Simulation summary

Q: What does MACE-MPA-0 (machine-learned potential) give for CuPdZr2 (space group P4/mmm)?
A: The energy of formation is -0.35 eV per atom.

Q: What does GGA-PBEsol give for SnGe2Pb2 (space group Cm)?
A: The lowest optical phonon at the zone centre (negative if imaginary) is 12.79 cm⁻¹.

Q: What does HSE give for Sr2NF (space group R-3m) (on the lattice of Ba2NF)?
A: The calculated band gap is 1.99 eV.

Task: estimate the rSCAN result for PtPN (space group P213) (remark: doubtful: it includes the strain energy of another functional's geometry).
Answer: energy of formation -0.38 eV per atom

Q: What does HSE06+BSE give for GaSnAgF6 (space group P3) ((0001) biaxial strain, ε∥ = +3%, ε⊥ = 0)?
A: The binding energy of the lowest direct exciton is 2.529 eV and the energy of the lowest bright exciton is 4.289 eV.

Task: estimate the MACE-MPA-0 (machine-learned potential) result for Co4Mg3Si4 (space group I-43m).
Answer: bulk modulus 122 GPa

Task: estimate the WC result for Hf4RhZn (space group P4/mmm) (+3% biaxial strain in the (001) plane).
Answer: density of states within about 0.2 eV of the Fermi level 0.642 states/eV per atom

Task: estimate the N12 result for TaZr3Ti2N6 (space group P-3m1).
Answer: energy of formation -1.51 eV per atom

Q: What does GGA-PBEsol give for ThHfCl8 (space group I-4m2)?
A: The volume is 24.4 Å³ per atom.

Q: What does r2SCAN+rVV10 give for HfMoSe3Te (space group P3m1)?
A: The energy of formation is -0.90 eV per atom.

Task: estimate the HSE result for Ti6SiAs (space group Pm-3).
Answer: density of states within about 0.2 eV of the Fermi level 1.062 states/eV per atom

Task: estimate the SevenNet-l3i5 (machine-learned potential) result for ZrHf4N4 (space group I4/m).
Answer: bulk modulus 204 GPa